crystal	symmetry	system	method	result
Pd5CdAs	P4/mmm	on the lattice of Pd5InAs	r²SCAN	density of states N(E) averaged over approximately EF ± 0.2 eV 0.306 states/eV per atom
CaSnPb3S5	Imm2	-	HSE06	average volume per atom 26 Å3/atom
CuHg2GaTe3S	Cm	-	HSE06	average volume per atom 29 Å3/atom
MoNb2Ru3	P4/mmm	-	PET-OMat-S (machine-learned potential)	formation energy from the elements 0.0 eV atom⁻¹